Simulation summary

* Tl2AgSbCl6 [P21/c]: r2SCAN+rVV10 average volume per atom 28 Å³/atom
* Sc8AgGa2 [C2/m]: r²SCAN largest on-site spin moment (sphere-integrated) 0.31 μ_B
* orthorhombic LaY3Ga2 [Pmc21, #26]: r²SCAN N(E_F) 0.57 per eV per atom
* ZnAlB [P3m1]: r²SCAN average atomic basin volume of zinc from Bader analysis 17.4 Å^3, average atomic basin volume of aluminum from Bader analysis 8.6 Å^3, average atomic basin volume of boron from Bader analysis 11.1 Å^3
* orthorhombic La2AgAu3 [Fmmm, #69]: r²SCAN ħω_p (intraband, unscreened) 4.49 eV, minimum unscreened plasma energy over polarizations 3.74 eV, energy of the lowest-lying plasmon 11.06 eV, localised surface plasmon Q factor (−ε_1/ε_2) for 633 nm light 1.0, solar absorptance α_s (opaque) 36 %, daylight transmittance of a 10 nm film 44 %
* tetragonal V14MoAl [P4/mmm, #123]: r²SCAN partial DOS of V 3d states at E_F per eV and V atom 1.32, partial DOS of Mo 4d states at E_F per eV and Mo atom 0.62, partial DOS of Al 3p states at E_F per eV and Al atom 0.45
* monoclinic NbB3 [C2/c, #15]: r²SCAN ε_2 at 0.5 eV excluding the intraband (Drude) term 74, ε_2 at 0.75 eV excluding the intraband (Drude) term 64, ε_2 at 1 eV excluding the intraband (Drude) term 48, ε_2 at 1.25 eV excluding the intraband (Drude) term 33, ε_2 at 1.5 eV excluding the intraband (Drude) term 26, ε_2 at 2 eV excluding the intraband (Drude) term 19
* tetragonal Y5Ru4Ag [P4/mmm, #123]: r²SCAN average volume per atom 20 Å³/atom